Calculated properties

RPBE on rescaled r2SCAN geometries predicts that a free-standing 1.02 nm diameter [100] nanowire of Al3Ti (I4/mmm) (D022 structure, 20 atoms per repeat, as Al15Ti5, 300 K, current along the wire) (remark: not checked against measurements; functionals differ widely on its moments) has a ballistic quantum conductance at ΔE_F = -0.2 eV of 5.70 G₀, a ballistic quantum conductance at ΔE_F = -0.1 eV of 4.53 G₀, a ballistic quantum conductance at ΔE_F = +0.1 eV of 4.23 G₀ and a ballistic quantum conductance at ΔE_F = +0.2 eV of 5.78 G₀.
RPBE on rescaled r2SCAN geometries gives a freestanding 0.77-nm-diameter nanowire oriented along the [001] direction of tetragonal diplatinum silicide (I4/mmm) (18 atoms per unit cell, composition Pt12Si6, T = 300 K, transport along the wire axis) (remark: not checked against measurements; run without spin, though it may be magnetic) a ballistic conductance of 3.51 G₀, a ballistic conductance normalised to cross-sectional area of 0.568 ×10¹⁵ S/m², a ballistic conductance per unit area relative to bulk of 0.586 and a σ/σ_bulk (same constant τ) of 0.125.